r2SCAN+rVV10 predicts that the reaction O-SiHMe2* + NH3 → O-SiMe2(NH2)* + H2 (co-reactant's ligand exchange; following O-H* + SiH2Me2 → O-SiHMe2* + H2; the grafted Si is bonded to one O of the surface) on α-cristobalite SiO2(101) with 4.9 single silanols per nm² (1.63 nm² cell) has a length of the newly formed Si–N bond in the product of 1.75 angstrom and a length of the newly formed H–O bond in the product of 1.01 angstrom.